Formula; Symmetry; System; Method; Result
tetragonal In5Ag; No. 140; Sn_In defect (9-fold site), 1 out of 20; r2SCAN+SOC; density of states within about 0.4 eV of the Fermi level 0.409 states/eV per atom
monoclinic SnGaBa2As(100) surface; No. 11; t_film = 7.5 Å; SevenNet-0 (machine-learned potential); surface energy 0.2 J/m²
triclinic Al4GaBP6; No. 1; neutral Al_P defect (site 4 of 6), periodic cell with 24 atoms; r²SCAN; calculated gap between filled and empty levels 0.000 eV
NbCo2Te3; P21/m; neutral Te vacancy (next to 3 Co and 2 Nb), 24-atom cell; PBEsol+DMFT; "largest lasting moment of a d shell in the paramagnet 1.027 μB; largest instantaneous moment of a d shell 1.754 μB"